Computed values

| crystal | symmetry | system | method | remark | average transverse strain [%] |
|---|---|---|---|---|---|
| Ga2CS | R3m | -2% uniaxial strain along [0001] | PBEsol | - | 0.313 |
| Ni3CoSi4 | R3 | -1% uniaxial strain along [0001] | PBEsol | - | 0.327 |
| W3MoS3Se5 | P3m1 | -2% uniaxial strain along [11-20] | PBE+D3(BJ) | - | 0.330 |
| Co2RuSi6 | P-3m1 | -1.5% uniaxial strain along [0001] | PBEsol | - | 0.551 |
| MoSi2-type Au2Al | I4/mmm | -1% uniaxial strain along [001] | PBEsol | - | 0.462 |
| PtCo6Mn | P4/mmm | -1% uniaxial strain along [110] | PBEsol | doubtful | 0.243 |
| Ga5AlN6 | R3 | +1% uniaxial strain along [0001] | r2SCAN | - | -0.186 |
| GeSi13 | R3m | -2% uniaxial strain along [1-100] | PBE | - | 0.414 |
| Ti3Hf2N5 | R-3m | +1.6% uniaxial strain along [0001] | PBEsol | - | -0.448 |
| ZnMg6S7 | R-3m | +1.5% uniaxial strain along [0001] | PBE | - | -0.305 |
| ZnMgO2 | P3m1 | +1.5% uniaxial strain along [0001] | PBEsol | - | -0.464 |
| ScInN2 | P-3m1 | +2.4% uniaxial strain along [0001] | PBE | - | -0.420 |
| SnSiC2 | P3m1 | +3% uniaxial strain along [1-100] | PBEsol | - | -0.538 |
| Al2InSc2N5 | R-3m | +1% uniaxial strain along [0001] | PBEsol | - | -0.174 |
| CuPt-ordered AlGaAs2 | - | +3% uniaxial strain along [0001] | PBE | - | -0.521 |
| Mg2GeO4 | P-3m1 | +1.6% uniaxial strain along [11-20] | r2SCAN | - | -0.388 |
| TiZrBa2O6 | P4/mmm | -1% uniaxial strain along [110] | PBEsol | - | 0.242 |
| Ti2CGe MAX phase | P63/mmc | +3% uniaxial strain along [0001] | r2SCAN | - | -0.746 |
| Ti3ZrO8 | P-4m2 | +1.5% uniaxial strain along [001] | PBE | - | -0.463 |
| WSiGe | P3212 | -1.5% uniaxial strain along [0001] | r2SCAN | - | 0.480 |
| 8H-SiC | P63mc | -0.8% uniaxial strain along [1-100] | PBE | - | 0.117 |
| NbTaNa2O6 | R-3 | -3% uniaxial strain along [0001] | PBE | - | 0.775 |
| Pb2Cd2CuAu | F222 | +3% uniaxial strain along [001] | PBE | doubtful | -0.783 |
| AlGa2P2As | P3m1 | +2% uniaxial strain along [1-100] | PBEsol | - | -0.460 |
| aktashite (Hg3Cu6As4S12) | - | +1.5% uniaxial strain along [0001] | PBEsol | - | -0.416 |
| Hf2SrBaO6 | P4/mmm | -1% uniaxial strain along [110] | r2SCAN | - | 0.260 |
| GaScMgO4 | R3m | +3% uniaxial strain along [0001] | PBE | - | -0.812 |
| AlScO3 | R32 | +1% uniaxial strain along [0001] | PBEsol | - | -0.236 |
| CuLi2N | P3m1 | +1.5% uniaxial strain along [11-20] | PBEsol | - | -0.322 |
| FeNaKF4 | I4mm | -1% uniaxial strain along [001] | PBEsol | - | 0.297 |
| Al3InN4 | P3m1 | -3.6% uniaxial strain along [0001] | PBEsol | - | 0.979 |
| Hg6ZnSeTe6 | R3m | -1% uniaxial strain along [0001] | PBEsol | - | 0.304 |